Zr3NbMg2C2 in P-3m1, P3m1 order with 0% unlike pairs by MACE-MPA-0 (machine-learned potential) => atomic volume 18.2 A^3/atom
Na2Hg2GeSn in P-6m2 by SevenNet-l3i5 (machine-learned potential) (remark: doubtful: it relaxed to a cell whose proportions differ from the given one's by over 8%) => bulk modulus K 34 GPa